First-principles data

r2SCAN gives cation–anion codoped Pca2₁ HfO2 (Y on 3.12% of cation sites, H on 1.56% of anion sites) (σ = 0, Hf31YO63H SQS (one configuration), homogeneous P reversal through P4_2/nmc) (remark: the same calculation in r2SCAN+rVV10 missed its lab check; real films switch at far lower fields) an intrinsic E_c from the steepest slope of the path (forward) of 17.8 MV/cm and a backward intrinsic coercive field (maximum-slope estimate from the switching path) of 17.1 MV/cm.
harmonic transition-state theory on r2SCAN+rVV10//rev-vdW-DF2 predicts that the reaction Al(CH3)3I* + Cu* → Al(CH3)2I* + Cu(CH3)* on Al/Cu-terminated θ-CuAl2(101) (remark: the same calculation in rev-vdW-DF2 missed its lab check on barriers; an adsorbate has partly split; the saddle is only one stage's, and another may be higher; DFT didn't follow the whole path) has a log10(k_rev/s⁻¹) at 300 °C, per site at unit coverages of 3.2.
HSE06 gives a B(i) center in alpha-quartz GeO2 (No. 152) (remark: a lower state may be missing; not converged with the cell's size; the host's gap may be too narrow; this method missed its lab check) an E_c − ε(+/-) of 0.48 eV.
optB88-vdW on rev-vdW-DF2 geometries predicts that an ordered monolayer of the amine C4H11N (R-NH2 → RNH2*, R = butyl) on bare (111)-oriented palladium surface (molecules packed at 3.81 per nm², 1 to a cell) (remark: not checked against measurements; r2SCAN+rVV10's magnetism here may be an artefact) has a ΔE_rxn per molecule (vs uncoated surface + gas, negative if favourable) of -1.38 eV.
harmonic transition-state theory on r2SCAN+rVV10//rev-vdW-DF2 predicts that the reaction CoH(PF3)4* → CoH(PF3)3* + PF3* on Si-terminated CoSi2(111) precovered with 2.7 N(CH3)2 per nm² (cell cross-section 1.49 nm^2) (remark: the same calculation in rev-vdW-DF2 missed its lab check on clean surfaces' barriers; may be too fast, as any rise to the separated fragments isn't counted) has a log10 of the forward rate constant in s⁻¹ at 200 °C of -3.9, a log10 of the forward rate constant in s⁻¹ at 300 °C of -0.9, a log10 of the forward rate constant in s⁻¹ at 400 °C of 1.3 and a log10 of the reactive sticking coefficient at 300 °C, neglecting site blocking by the layer of -10.7.
transition-state theory on r2SCAN+rVV10 predicts that the ligand transfer F* + GaCl3 → Cl* + GaFCl2, which hands Cl to a top Zr atom (originally bonded to 6 F) on β-ZrF4(100) (1.54 nm² cell) (remark: this method missed its lab check on barriers; a higher saddle may lie on the way; the products lie above the transition state) has a base-10 logarithm of the forward rate constant in s⁻¹ at 150 °C, with the adsorbed state as the initial state of 6.7, a base-10 logarithm of the forward rate constant in s⁻¹ at 250 °C, with the adsorbed state as the initial state of 7.7 and a base-10 logarithm of the forward rate constant in s⁻¹ at 350 °C, with the adsorbed state as the initial state of 8.4.
DD-PBE0 on HSE06 geometries gives Mg on In's site next to interstitial F in bixbyite In2O3 (Ia-3) (charge -1, spin 1/2, on the In site with 6 O at a mean 2.18 Å, about C1 symmetry, nucleus: In with 6 O at 2.15 to 2.28 Å and 1 F at 2.16 Å, 2.18 Å from the atom with the most spin) (remark: a lower, rearranged state exists; the isotropic part lacks core polarization) an indium-115 isotropic HFC constant of -79.3 MHz and a ¹¹⁵In anisotropic HF coupling A_aniso (A∥ = A_iso + 2A_aniso) of -1.63 MHz.
RPBE//rev-vdW-DF2 gives the reaction Si3H8* → SiH3SiH2SiH2* + H* on Si-terminated NbSi2(10-12) precovered with 9.1 Cl per nm² (1.53 nm² cell) (remark: the surface itself rearranges; an adsorbed state may be short-lived; it may split as it lands; the layer has a lower arrangement that the search missed; the layer rearranges into a higher form than its reference, and a lower one may exist; the search may have missed a lower arrangement of the layer; may include a further rebuilding of the surface; the barrier may be far too high, as the top wasn't joined to the reactant; getting through the layer probably has a higher barrier; no saddle, as the path falls straight to the products; further bonds break past the saddle; the reactant is unbound in this method, so this means little) a forward barrier on the proposed reaction coordinate, measured from the adsorbed reactant of 1.56 eV.
r2SCAN+rVV10 predicts that the reaction O-SiHMe2* + O3 → O-SiMe2(OOOH)* (oxidant's insertion; following O-H* + SiH2Me2 → O-SiHMe2* + H2; the grafted Si is bonded to one O of the surface) on silanol-terminated SiO2(101) in the α-cristobalite structure, α_OH = 4.9 OH/nm² (single silanols only) (periodic surface cell, 1.63 nm²) has a QTAIM (Bader) charge of the reacting Si atom at the transition state of 2.95 e and a QTAIM (Bader) charge of the reacting H atom at the transition state of -0.41 e.
r2SCAN gives HfO2 in the tetragonal P42/nmc phase with 6.25% lanthanum and 6.25% vanadium substitution on the cation sublattice (fully relaxed, single Hf28La2V2O64 SQS) (remark: the same calculation in r2SCAN+rVV10 missed its lab check; the tetragonal cell is distorted, and is tetragonal only on average; the cell is held, and may deform if free; linear only in small fields) a direction-averaged clamped-strain static permittivity of 41.3, a lowest eigenvalue of the clamped static dielectric tensor of 22.3, a second-largest principal static permittivity at constant strain of 49.0 and a largest principal static relative permittivity ε^S of 52.7.
HSE06 on r2SCAN geometries predicts that an O atom (bonded to 1 In, 1 Ga and 1 Zn at 1.84 to 2.09 Å) in In-Ga-Zn oxide (amorphous, 3:2:1 metal atomic ratio) (no defects, quench #4) (remark: such values missed their lab check; a learned potential made the glass; the sign means little, as η is near 1) has a ¹⁷O quadrupole coupling C_Q (eQV_zz/h) of 5.43 MHz.
binary-encounter-Bethe (BEB) theory on G0W0 levels//ωB97X-D3(BJ) gives gaseous MnOF (name: fluorooxomanganese) (remark: not checked against measurements; spin-contaminated) a Maxwellian electron-impact ionization rate coefficient at T_e = 2 eV of 7e-17 m³/s, a Maxwellian electron-impact ionization rate coefficient at T_e = 3 eV of 7.4e-16 m³/s, a Maxwellian electron-impact ionization rate coefficient at T_e = 5 eV of 5.9e-15 m³/s and a Maxwellian electron-impact ionization rate coefficient at T_e = 10 eV of 3.5e-14 m³/s.
TASK predicts that an N vacancy with added H near the interface of Al2SiO5 on GaN(0001) (1.5 Å into the GaN from interface 1, the Ga face, (0001), of GaN against Al2SiO5) (remark: one site in one model; a metastable level in HSE06; the passivant doesn't stay bonded at the defect; includes a wider rearrangement of the stack; its depth differs with its charge; the same calculation in HSE06 missed its lab check) has an E_t − E_v (+4/+3), GaN of 2.52 eV, an E_t − E_v (+3/+2), GaN of 0.46 eV and an E_t − E_v (+2/+1), GaN of 2.70 eV.
RPBE//rev-vdW-DF2 gives HCOOH(ads) → COOH(ads) + H(ads) on Ru(0001) with 0.6 nm⁻² of preadsorbed para-cymene (1.59 nm² cell, cymene: p-cymene) an E_TS − E_IS, with the adsorbed reactant as initial state of 0.46 eV and an activation barrier for the back reaction starting from separately adsorbed products of 1.11 eV.
PBE0-D3(BJ)//ωB97X-D3(BJ) gives the product complex of the gas-phase protolysis Rh(EtCp)(chd) + HI → Rh(chd)I + EtCpH (singlet; EtCpH: 1-ethylcyclopentadiene, chd: 1,3-cyclohexadiene) (remark: not checked against measurements) a H(298 K) − ΣH(free reactants, 298 K) of -57.0 kJ mol⁻¹.
r2SCAN predicts that vacancy-mediated platinum diffusion in ZrC (No. 225) (C sublattice, paired with V_C, rich limits at the elemental references or the onset of spontaneous vacancy formation, other compounds not considered) (remark: this method missed its lab check; diffusion in real samples may be far faster) has a Zr-rich activation energy for diffusion via equilibrium vacancies of 3.29 eV and a C-rich activation energy for diffusion via equilibrium vacancies of 4.43 eV.